## hexagonal CdZnSSe (space group P6_3mc, hexagonal)
DFT-HSE06 results
energy of formation: -0.81 eV per atom

## orthorhombic Ba3SrSi2O8 (space group Amm2, orthorhombic)
MACE-MPA-0 (machine-learned potential) results
energy of formation: -2.78 eV per atom

## AlNi2Cu5 (space group C2/m)
MACE-MPA-0 (machine-learned potential) results
energy of formation: -0.14 eV per atom

## Ba5Mg (space group C2/m)
DFT-r2SCAN results
energy of formation: 0.02 eV per atom

## triclinic C12H4I4O2S4 (space group P-1, triclinic)
r²SCAN+D3(BJ)-ATM results
energy of formation: 0.02 eV per atom

## W2FeB2 (space group P4/mbm)
OFR2 results
energy of formation: -0.39 eV per atom

## orthorhombic Mn4VPtC2 (space group Immm, orthorhombic)
DFT-PBEsol results
energy of formation: -0.27 eV per atom

## As2TeSeBr2 (space group Pm)
rVV10 results
energy of formation: -0.39 eV per atom

## orthorhombic Ge2O3 (space group Pnma, orthorhombic)
r²SCAN+rVV10 results
energy of formation: -1.53 eV per atom

## MgCdPt4Ga2 (space group Cmmm)
vdW-DF2 results
energy of formation: -0.47 eV per atom

## V5ReRu4 (space group P4/mmm)
optB88-vdW results
energy of formation: -0.28 eV per atom

## monoclinic Au3In3S3Te2Se (space group Cm, monoclinic)
DFT-r2SCAN results
remark: doubtful: this method may have relaxed the cell to another structure than the given one
energy of formation: -0.30 eV per atom

## orthorhombic Fe5Ir (space group Amm2, orthorhombic)
DFT-PBEsol results
remark: doubtful
energy of formation: -0.03 eV per atom

## orthorhombic Sr2P2O5 (space group Immm, orthorhombic)
DFT-r2SCAN results
energy of formation: -2.07 eV per atom

## Ti2ZrMoSe8 (space group C2/m)
DFT-r2SCAN results
remark: doubtful: it includes the strain energy of another functional's geometry
energy of formation: -1.14 eV per atom

## monoclinic VPtGe (space group P2_1/m, monoclinic)
DFT-PBEsol results
energy of formation: -0.45 eV per atom